pyrite-type ZnO₂, magnesium-on-zinc substitution (MgZn), substituted fraction x = 1/16 by DFT (PBEsol) => substitution energy -2.89 eV
Mn2CrCo6Ge3 [C2/m] by PET-OMat-S (machine-learned potential) => isotropic aggregate VS 3.183 km/s, Debye temperature from elastic wave velocities 463.0 K
tetragonal Zn₂TiO₄, cadmium-on-zinc substitution (CdZn) (4-fold site), substituted fraction x = 1/8 by DFT (r2SCAN) => a-axis lattice constant 6.052 Å, lattice parameter c 8.461 Å, average bond length at the dopant site (4 nearest neighbors) 2.128 Å, atomic volume change ΔΩ/Ω0 2.739 %
KNaPtTe₂ [Cmc2₁, No. 36], antimony-on-tellurium substitution (SbTe) (7-fold site), substituted fraction x = 1/12 by DFT (PBEsol) => calculated maximum gap around the Fermi energy 0.565 eV, calculated ε(lowest unoccupied) − ε(highest occupied) 0.000 eV
La6IrCoPt2 [R3] by hybrid DFT (HSE06) => density of states N(E) averaged over approximately EF ± 0.4 eV 0.629 states/eV per atom
TiIrCoGe [I4̄m2, No. 119], (1 0 0) surface, d_slab = 9.6 Å by DFT (LDA) => workfunction 4.39 eV
CoPt₂Cu [I4/mmm, No. 139] by DFT (PBEsol) => longitudinal sound velocity vl (polycrystalline) 4.732 km/s, isotropic aggregate VS 2.406 km/s, Debye temperature from elastic wave velocities 340.4 K
MgIn₂P₂ [P6₃/mmc, No. 194], (101̄0) surface, d_slab = 13.6 Å by r2SCAN+D4 => surface energy 1.34 J/m2
Ti₂InN, thin (112̄0)-oriented layer, about 9 Å thick, orientation given in the ordered crystal's axes, with scandium in place of the outermost indium by DFT (PBEsol) => calculated energy band gap 0.00 eV
Sn₂Mo₂S₇Te [Cm, No. 8], nitrogen-on-sulfur substitution (NS) (site 4 of 5), substituted fraction x = 1/28 by r2SCAN-L (remark: doubtful: it includes the strain energy of another functional's geometry) => substitution energy 1.19 eV
InSnSb₂ [R3̄m, No. 166], gallium-on-indium substitution (GaIn), substituted fraction x = 1/7 by SOGGA (remark: doubtful: it includes the strain energy of another functional's geometry) => substitution energy 0.10 eV
MgHgZn₂Te₄ [I4̄, No. 82], lithium-on-zinc substitution (LiZn) (site 1 of 2), substituted fraction x = 1/8 by PET-OMat-S+D3(BJ) (machine-learned potential) => substitution energy -0.56 eV
rock-salt CaSe [Fm-3m] by DFT (PBEsol) => volume 25.4 A^3/atom
Au₃Ag₃Ga [P6₃/m, No. 176] by PET-OMat-S (machine-learned potential) => minimum optical phonon frequency ω_min at the Γ point (imaginary modes negative) 47.40 cm^-1
BGO (Bi₄Ge₃O₁₂), palladium-on-germanium substitution (PdGe), substituted fraction x = 1/6 by HLE17 => net spin magnetisation per cell 2.014 Bohr magnetons, largest single-site spin moment (m_max) 0.689 Bohr magnetons
HfTiZr₂Se₂Te₆ [P1, No. 1] by DFT (r2SCAN) => density of states N(E) averaged over approximately EF ± 0.4 eV 0.271 states/eV per atom
Zn₃S₂Te [Imm2, No. 44], neutral zinc vacancy (VZn) (next to 2 S and 2 Te), 30-atom cell, μi = μi(pure element) by DFT (PBEsol) => E_f 2.12 eV
lithium niobate-type MgTiO₃, antimony-on-titanium substitution (SbTi), substituted fraction x = 1/8 by hybrid DFT (HSE06) (remark: doubtful: a hybrid seldom loses a moment, so this one has probably kept a false state from its start) => calculated maximum gap around the Fermi energy 4.276 eV, calculated ε(lowest unoccupied) − ε(highest occupied) 0.000 eV, net spin magnetisation per cell 0.000 Bohr magnetons, largest single-site spin moment (m_max) 0.000 Bohr magnetons [experimental value: undoped MgTiO3 (geikielite, R-3): band gap 3.7 eV]
Ba₃Au₂Ge₄, thin (001)-oriented layer, ca. 9 Å thick, in the ordered crystal's own setting by DFT (r2SCAN) => calculated energy band gap 0.00 eV
GeSbTe₃ [P2₁/m, No. 11], 2D sheet, 1 monolayer by hybrid DFT (HSE06) => calculated energy band gap 0.00 eV
Ta₂WVS₈ [Imm2, No. 44], neutral sulfur vacancy (Vac_S) (site 2 of 4), 24 atoms per supercell by OFR2 => density of states N(E) averaged over approximately EF ± 0.4 eV 0.525 states/eV per atom
Y₂Sc₃ [I4/mmm, No. 139], (1 1 0) surface, d_slab = 4.8 Å by DFT (r2SCAN) => workfunction 2.72 eV
Ga₂In₂P₃As [Cmm2, No. 35] by hybrid DFT (HSE06) => calculated energy band gap 1.50 eV
Ti2Pd5 [P-1] by DFT (r2SCAN) => density of states N(E) averaged over approximately EF ± 0.4 eV 0.669 states/eV per atom
BaSrPd₂Zn₂ [C2/m, No. 12] by DFT (PBEsol) => volume 24.3 A^3/atom
kyanite (Al2SiO5) [P-1], Pb substituting for Si (site 2 of 2), 1 in 4 by DFT (r2SCAN) (remark: doubtful: the cell isn't fully relaxed) => calculated maximum gap around the Fermi energy 3.172 eV, calculated ε(lowest unoccupied) − ε(highest occupied) 3.110 eV [experimental value: undoped Al2SiO5 (kyanite, P-1): band gap 9.4 eV (300 K, normal-incidence specular reflectance)]
FeAlGe [P4/nmm], (001) surface, 5.5 Å film by hybrid DFT (HSE06) => workfunction 3.96 eV
Ba6RhPd2Au [R3], neutral N interstitial, 30-atom cell by rev-vdW-DF2 => density of states N(E) averaged over approximately EF ± 0.4 eV 0.561 states/eV per atom
PtAs [P6₃/mmc, No. 194], (101̄0) surface, d_slab = 13.4 Å by HISS => calculated energy band gap 0.00 eV
Mg₅Ta₄ [I4/mmm, No. 139] by PET-OMAD-S (machine-learned potential) => polycrystalline shear modulus in the Voigt-Reuss-Hill approximation 39.26 GPa, aggregate Young's modulus Y (VRH) 99.52 GPa, elastic stiffness constant C11 90.45 GPa, elastic stiffness constant C12 55.58 GPa, elastic stiffness constant C13 60.22 GPa, elastic stiffness constant C33 115.0 GPa
Y₂CoNi₃Si₃Ge [P4̄m2, No. 115] by optPBE-vdW (remark: doubtful: it includes the strain energy of another functional's geometry) => E_mix (ref. Y₂CoNi₃Ge₄ and Y₂CoNi₃Si₄, both P4̄m2) 7.906 meV atom⁻¹
Zr₃C₂ [R3̄m, No. 166], (112̄0) surface, d_slab = 9.9 Å by r2SCAN+SOC => workfunction 2.99 eV